Simulation summary

When HfTaN (P4/nmm, No. 129) (pair: Hf Ta) is calculated with a learned potential, the minimum MLIP antisite pair formation energy (cells relaxed with the MLIP, not with DFT) is 1.72 eV and the E(lowest other ordering) − E(crystal) from an ML potential (ML-relaxed cells without DFT relaxation, smallest cells only unless clearly negative in another) is 234 meV atom⁻¹.

When SmCdGa (P-62m, No. 189) (pair: Cd Ga) is calculated with a learned potential, the minimum MLIP antisite pair formation energy (cells relaxed with the MLIP, not with DFT) is 0.28 eV and the E(lowest other ordering) − E(crystal) from an ML potential (ML-relaxed cells without DFT relaxation, smallest cells only unless clearly negative in another) is 23 meV atom⁻¹.

When Nb3Sb2Te5 (I-43m, No. 217) (pair: Sb Te) is calculated with a learned potential, the minimum MLIP antisite pair formation energy (cells relaxed with the MLIP, not with DFT) is -0.01 eV and the E(lowest other ordering) − E(crystal) from an ML potential (ML-relaxed cells without DFT relaxation, smallest cells only unless clearly negative in another) is -2 meV atom⁻¹.

We ran a learned potential on WPd3 (I4/mmm, No. 139) (pair: Pd W) and found that its minimum MLIP antisite pair formation energy (cells relaxed with the MLIP, not with DFT) is 0.01 eV and its E(lowest other ordering) − E(crystal) from an ML potential (ML-relaxed cells without DFT relaxation, smallest cells only unless clearly negative in another) is -41 meV atom⁻¹.